DFT results

β-SrBr2 (Fm-3m); r²SCAN; energy of formation -2.41 eV/atom; vs experiment: SrBr2 (P4/n): formation enthalpy -715.9 kJ/mol, or -2.473 eV/atom (298 K)
H2 Pt11 Ti3 (C222); r²SCAN; energy of formation -0.67 eV/atom
LaThPbSb (Pmm2); PBEsol; energy of formation -0.75 eV/atom
O2 Pb1 Pt1 (Imma); r²SCAN+rVV10; energy of formation -0.94 eV/atom
La2Ni5C3 (P4/mbm); r²SCAN; energy of formation -0.32 eV/atom
Ca2 N3 P1 (Cmce); r²SCAN; energy of formation -1.33 eV/atom
Li1 Ni3 O6 (C2/m); r²SCAN+U; energy of formation -1.05 eV/atom
Au1 Yb1 Zn1 (Pnma); r²SCAN; energy of formation -0.72 eV/atom
Ac1 Ga1 Ge3 Rh6 (Amm2); r²SCAN; energy of formation -0.74 eV/atom
Ba3 Ca1 O20 Pd4 Tb8 (I4); HSE06; energy of formation -2.78 eV/atom
Cu1 Ir1 Pd1 Sn1 (F4̄3m); PBE; energy of formation -0.18 eV/atom
chalcopyrite InGaP₂ (I4̄2d); r²SCAN+rVV10; energy of formation -0.42 eV/atom
Ge1 Lu1 (Cmcm); PBE; energy of formation -0.79 eV/atom
CaGeO₃ perovskite (Pnma); r²SCAN; energy of formation -2.47 eV/atom; vs experiment: CaGeO3 (triclinic, P-1): formation enthalpy -1285.3 kJ/mol (298 K)
Ca1 Si1 Zn1 (P6̄m2); r²SCAN; energy of formation -0.49 eV/atom
Fe1 Mn1 O6 Sr2 (P4/mmm); r²SCAN+U; energy of formation -2.37 eV/atom
Al2 Ge2 Mg1 Se6 (I4̄2m); r²SCAN+rVV10; energy of formation -0.77 eV/atom
Al1 Br1 S1 (I2₁2₁2₁); r²SCAN+rVV10; energy of formation -1.14 eV/atom
NaSbCl2F4 (P-1); r²SCAN+rVV10; energy of formation -2.23 eV/atom
Hf2 Pd1 Te2 (I4/mmm); r²SCAN; energy of formation -0.66 eV/atom
Eu1 Si2 (P6/mmm); r²SCAN; energy of formation -0.53 eV/atom
CoAuO2 (P63/mmc); r²SCAN; energy of formation -0.93 eV/atom
Ac1 N7 P2 Si2 (Pmn2₁); r²SCAN; energy of formation -1.16 eV/atom
S1 Ta5 Ti1 (P4/nmm); r²SCAN+rVV10; energy of formation -0.45 eV/atom